First-principles data

crystal & symmetry & system & theory & remark & result \\
\hline
Bi$_2$Sb$_2$S$_3$Se$_3$ & R3m & ε_[1$\bar{1}$00] = +0.5%, uniaxial & PBE+D3(BJ) & - & hole effective mass (harmonic mean over directions) 0.371 m₀; E$_{strain}$ 0.127 meV atom⁻¹; σ (uniaxial, tension positive) 0.328 GPa \\
cesium strontium bromide (CsSrBr$_3$) & Cm & - & WC & doubtful & hole effective mass (harmonic mean over directions) 1.689 m₀ \\